DFT results

- aluminum arsenide, fluorine-for-arsenic substitution, relaxed off-site F configuration, +2 charge state: HSE06 fluorine–aluminum separation (2 closest Al atoms neighbouring F or its initial position) 1.92 Å, spring constant for stretching between fluorine and each of the 2 closest aluminum atoms adjacent to it or to its initial position 2.0 eV/Å², d(F–Al) for the 3rd–4th closest Al atoms among the neighbours of F and of its original site 3.68 Å, F–Al stretching force constant for the 3rd to 4th nearest Al among the neighbors of F and of its initial site -0.3 eV/Å²
- alpha-Al2O3 [R-3c], F on O's site, charge -1, F relaxed off the site, like an interstitial beside a vacancy: r²SCAN distance r(F–Al) to the 4th nearest Al (counting atoms neighbouring F or its site before relaxation) 2.89 Å, radial force constant for the 4th shortest F–Al contact (counting Al atoms neighbouring F or its unrelaxed site) 0.9 eV/Å²